{"formula": "V_O in a-In-Ga-O (In:Ga = 1:1)", "case": "number of atoms: 180, sample index: 6", "xc": "HISS + transition-state theory with r2SCAN prefactors", "remark": "a learned potential made the glass; not checked against measurements", "log10 D (cm²/s) at 100 °C, q = +2": -23.4, "log10 D (cm²/s) at 200 °C, q = +2": -18.7, "log10 D (cm²/s) at 300 °C, q = +2": -15.6, "log10 D (cm²/s) at 400 °C, q = +2": -13.4}
{"formula": "a-In-Ga-Zn-O (In:Ga:Zn = 3:2:1) containing an H_i defect", "case": "averaged over sites", "xc": "HISS", "remark": "a learned potential made the glass; not checked against measurements; leaves out levels buried in the valence band, so may be too shallow; some of its traps are shallow in r2SCAN, and may ionise in a larger cell", "filled Kohn-Sham defect level relative to the conduction band minimum (charge -1, as a hydroxyl beside two trapped electrons) [eV]": -1.14}
{"formula": "gaseous MoCl4(PMe3)2", "case": "name: tetrachlorobis(trimethylphosphine)molybdenum", "xc": "PBE0-D3(BJ)//ωB97X-D3(BJ)", "remark": "not checked against measurements", "vertical ionisation energy (VIE) [eV]": 7.63, "adiabatic ionization energy [eV]": 7.14, "electron affinity at the fixed neutral geometry [eV]": 2.31, "EA (adiabatic) [eV]": 2.63, "VDE of the anion [eV]": 2.84}
{"formula": "N occupying the oxygen site in amorphous 1:3:2 In-Ga-Zn oxide", "case": "fourfold-coordinated O site, originally 1.85 Å from Ga, 2.06 and 2.12 Å from two In, 2.47 Å from Zn, Fermi level at the bottom of the conduction band, ½N2 and ½O2 as references", "xc": "HSE06 (relaxed in HSE06)", "remark": "a learned potential made the glass; not checked against measurements, and a related check on crystals missed; one site in one model", "formation energy in charge state +1 [eV]": 6.37, "formation energy in charge state 0 [eV]": 4.63, "formation energy in charge state -1 [eV]": 3.58}
{"formula": "amorphous Al2O3 surface at a coverage of 7.2 F atoms per nm²", "case": "surface Al atom (bonded to F and 4 O, and to Cl of the adsorbate; 1.7 Å below the adsorbate-free surface's top heavy atom) beside intact adsorbed AlCl3, coverage 0.90 × 10¹⁴ cm⁻²", "xc": "r2SCAN ΔSCF on r2SCAN+rVV10 geometries", "remark": "its lab check passed, but had no case like this; one small patch, and a learned potential made the glass; the surface is metastable, as it has a lower form; a bond of the surface opens", "XPS chemical shift of Al 2p3/2 from the substrate component [eV]": 0.64, "Al 2p3/2 core-level shift excluding final-state screening, relative to the same line of the substrate [eV]": 0.61, "final-state relaxation term in BE(Al 2p3/2) − BE(substrate Al 2p3/2) [eV]": 0.03}
{"formula": "Ru(0001), with a quarter layer of O in hcp hollows (2×2)", "case": "B atom (bonded to 3 H, and to 3 Ru of the surface) of intact adsorbed BH3, coverage 0.99 per nm²", "xc": "r2SCAN+rVV10", "remark": "at best metastable, as a reacted form is lower", "shortest B-H bond distance [angstrom]": 1.20, "d_max(B–H) [angstrom]": 1.36, "shortest B(adsorbate)–Ru(surface) bond length [angstrom]": 2.17, "length of the longest bond from boron to surface ruthenium [angstrom]": 2.24, "height z (z = 0 at the top heavy atom of the adsorbate-free surface) [angstrom]": 0.5}
{"formula": "germanium-I", "case": "pair made of a substitutional boron dopant and the fluorine interstitial, at the measured lattice, charge 0, atom: F with 1 B at 1.50 Å and 1 Ge at 1.97 Å, part of the defect", "xc": "HSE06 ΔSCF on r2SCAN geometries", "remark": "such values missed their lab check, which had only other elements; one k-point can split like atoms by about 0.3 eV", "ΔE_B(F 1s) relative to F_i (q = -1) [eV]": 4.34}
{"formula": "the reaction C2H2* → CHC* + H* on Mo(110) precovered with 10.7 O per nm²", "case": "1.12 nm² cell", "xc": "harmonic transition-state theory on optB88-vdW//rev-vdW-DF2", "remark": "the same calculation in rev-vdW-DF2 missed its lab check on clean surfaces' barriers; the layer has a lower arrangement that the search missed; the layer rearranges into a higher form than its reference, and a lower one may exist", "log10 of the forward rate constant in s⁻¹ at 200 °C": -2.2, "log10 of the forward rate constant in s⁻¹ at 300 °C": 0.5, "log10 of the forward rate constant in s⁻¹ at 400 °C": 2.4}
{"formula": "gas-phase electron-impact dissociative ionization e + CHFI → CFI⁺ + H + 2e", "xc": "CCSD(T)//ωB97X-D3(BJ)", "remark": "not checked against measurements", "thermochemical reaction threshold ΔE(0 K) [eV]": 12.61}
{"formula": "clean Cu(100)", "case": "ordered monolayer of the phosphonic acid C6H7O3P (R-PO(OH)2 → RPO3* + H2, R = phenyl), Γ = 5.26 molecules nm⁻², 2/cell", "xc": "BEEF-vdW on rev-vdW-DF2 geometries", "remark": "this kind of calculation missed its lab check; such changes were mostly too negative", "coating-induced work function change [eV]": 0.13}
{"formula": "the gas-phase dissociative electron attachment e⁻ + W(CO)4(CNMe) → W(CO)3(CNMe)⁻ + CO", "case": "CNMe: methyl isocyanide", "xc": "PBE0-D3(BJ)//ωB97X-D3(BJ)", "remark": "not checked against measurements", "thermochemical reaction threshold ΔE(0 K) [eV]": 0.42}
{"formula": "β-Si3N4(0001) slab terminated by 6.0 NH2 and 6.0 NH per square nanometer of surface", "case": "surface N atom (bonded to H and Si, and to Zr of the adsorbate; accepting an H bond from N, donating an H bond to N; 0.1 Å above the adsorbate-free surface's top heavy atom) beside the adsorbed product of the step N-H* + ZrCp(NMe2)3 → N-Zr(C5H5)(NMe2)2* + HNMe2, coverage 0.67 × 10¹⁴ cm⁻²", "xc": "r2SCAN+rVV10", "remark": "the product may have lower forms", "N-H bond distance [angstrom]": 1.03, "N-Si bond distance [angstrom]": 1.72, "N–Zr bond length to the adsorbate [angstrom]": 2.11, "H···acceptor distance of the hydrogen bond accepted from N [angstrom]": 2.37, "H···N hydrogen-bond length (as donor) [angstrom]": 1.99}
{"formula": "the reaction SiH3N(CH3)2* → SiH2N(CH3)2* + H* on Ni/Si-terminated NiSi(111) precovered with 1.7 CH2CHCH2 per nm²", "case": "1.16 nm² cell", "xc": "optB88-vdW//rev-vdW-DF2", "remark": "the same calculation in rev-vdW-DF2 missed its lab check on clean surfaces' barriers", "transition-state energy relative to the gas-phase reactant [eV]": -0.80}
{"formula": "(101) surface of α-cristobalite SiO2 with a single-silanol density of 4.9 nm⁻²", "case": "surface O atom (bonded to Si, and to Zr of the adsorbate; 0.4 Å below the adsorbate-free surface's top heavy atom) beside the adsorbed product of the step Zr-O-H* + HfCl4 → Zr-O-HfCl3* + HCl (earlier: ZrCl4 binds at O-H and loses Cl as HCl, then H2O replaces the grafted group's Cl with OH, releasing HCl (three times)), coverage 0.61 × 10¹⁴ cm⁻²", "xc": "r2SCAN+rVV10", "remark": "the product may have lower forms", "O-Si bond distance [angstrom]": 1.62, "O–Zr bond length to the adsorbate [angstrom]": 1.94}
{"formula": "gas-phase ion-pair formation e⁻ + Se(OH)(OMe) → Se(OH)⁻ + OCH3⁺ (rearranged) + e⁻", "xc": "ωB97M-V//ωB97X-D3(BJ)", "remark": "not checked against measurements", "thermochemical reaction threshold ΔE(0 K) [eV]": 7.82}
{"formula": "SnF(NH2)⁺ + NH2 + 2e⁻ channel in electron ionization of gas-phase SnF(NH2)2", "xc": "PBE0-D3(BJ)//ωB97X-D3(BJ)", "remark": "not checked against measurements", "thermochemical reaction threshold ΔE(0 K) [eV]": 10.15}
{"formula": "Al2SiO5 in the amorphous state", "case": "one H2O molecule, static, min.-energy site, 1 cell, d(center–nearest atom) = 2.35 Å in pristine glass, min. contact d(H···O) = 1.55 Å", "xc": "r2SCAN+rVV10", "remark": "a learned potential made the glass; for the intact gas, which may also react with the glass", "net molecular charge (Bader) [e]": -0.06, "bond length (maximum over the molecule's bonds) [angstrom]": 1.025, "largest single-atom displacement of the glass network [angstrom]": 0.28, "E_strain (glass) [eV]": 0.69}
{"formula": "a-InGaZnO (In:Ga:Zn = 10:1:1)", "case": "O atom (bonded to 2 In, 1 Ga and 1 Zn; 3.52 Å from the defect) at an O vacancy (charge +2; the missing O was bonded to 2 In, 1 Ga and 1 Zn; nearest metals Zn at 1.9 Å, In at 2.3 Å, In at 2.5 Å, Ga at 2.5 Å and Ga at 3.6 Å)", "xc": "DFT-r2SCAN", "remark": "such values missed their lab check; a learned potential made the glass", "electric quadrupole coupling constant C_Q of the O-17 nucleus [MHz]": 2.83, "quadrupolar asymmetry": 0.14}
{"formula": "polar orthorhombic (Pca21) ZrO2 with N on 3.12% of the anion sites and compensating vacancies on 1.56% of the O sites", "case": "stress-free, Zr32O61N2 cell, uniform polarization reversal with the polar and spacer layers swapping roles", "xc": "DFT-PBEsol", "remark": "not checked against measurements", "ferroelectric switching barrier [meV per formula unit]": 49.7, "relative energy of the reversed state (initial state = 0, dopants not redistributed) [meV per formula unit]": 34.5, "c-axis spontaneous polarization, half the polarization change on switching [μC/cm²]": 51.3}
{"formula": "metathesis reaction Al(CH3)2Cl + AlH3 → AlH(CH3)Cl + AlH2(CH3) in the gas phase", "xc": "collision-limit rate theory on ωB97M-V//ωB97X-D3(BJ)", "remark": "not checked against measurements; no saddle was found, and the real rate may be far lower; the pair may be trapped as a complex", "log10 rate constant (upper bound, cm3 molecule-1 s-1, 100 °C, high-P limit)": -9.4, "log10 rate constant (upper bound, cm3 molecule-1 s-1, 200 °C, high-P limit)": -9.4, "log10 rate constant (upper bound, cm3 molecule-1 s-1, 300 °C, high-P limit)": -9.3, "log10 rate constant (upper bound, cm3 molecule-1 s-1, 400 °C, high-P limit)": -9.3}
{"formula": "wet chemical oxidation of the Si-Si bond of Si(OH)3-SiH3 (Si cluster model) with aqueous H2O2", "case": "1 M etchant, +4 explicit H2O, multi-step oxidation", "xc": "PBE0-D3(BJ)/SMD//B3LYP-D4", "remark": "this method missed its lab check; in ωB97M-V/SMD it lies below a neighboring minimum, so is no barrier from that side", "G(TS1) − G(separated reactants) for Si–O bond formation with H transfer at 25 °C [kJ mol⁻¹]": 65.5}
{"formula": "pristine m-HfO2(001)", "case": "ordered monolayer of the phosphonic acid C10H6F17O3P (R-PO(OH)2 → RPO3H* + H*, R = 1H,1H,2H,2H-perfluorodecyl, H* on a surface anion), Γ = 2.53 molecules nm⁻², 2/cell", "xc": "r2SCAN+rVV10 on rev-vdW-DF2 geometries", "remark": "not checked against measurements; protons moved, so the layer isn't quite the equation's product; includes a rearrangement of the surface", "reaction energy per molecule relative to the uncoated surface and gas-phase molecules (negative = favorable) [eV]": -5.15}
{"formula": "Y-for-Ru substitution in amorphous Ru50Ta50", "case": "averaged over sites", "xc": "RPBE on r2SCAN geometries", "remark": "not checked against measurements; a learned potential made the glass; some hops end in hardly any well; only 2 sites gave a value; sites were chosen for an easy hop of the host's atom", "jump barrier into an adjacent ruthenium vacancy [eV]": 0.04}
{"formula": "Al–amidinate bond cleavage on Al/Co-terminated CoAl(110) (Al(iPr-amd)(C2H5)2* → Al(C2H5)2* + iPr-amd*)", "case": "iPr-amd: N,N'-diisopropylacetamidinate", "xc": "rev-vdW-DF2", "remark": "this method puts whole depositions too far uphill", "ΔE of reaction with adsorbates at infinite separation [eV]": -0.50}